First-principles data

- AlGaPbBr6 (R3): rev-vdW-DF2 average volume per atom 33.4 A^3/atom
- Co2Pt3Ni2 (#160): EAM (force field) elastic stiffness coefficient c44 59.52 GPa, Poisson's ratio from the Hill-averaged bulk and shear moduli 0.361
- YPd8Ga4 (C2/m): r2SCAN+D3(BJ)+SOC average DOS within approximately ±0.4 eV of the Fermi level 0.390 states/eV per atom
- Mo4AsP3 (#6): MACE-MPA-0 (machine-learned potential) K_0 218 GPa